{"compound": "HfZrSi2O8", "space_group": "Pmm2", "system": "on the lattice of HfZrTi2O8", "method": "PBEsol", "average nearest-neighbor distance ⟨dNN⟩ [angstrom]": 1.938, "average distance from the Si site to its 4 nearest neighbors [angstrom]": 1.900}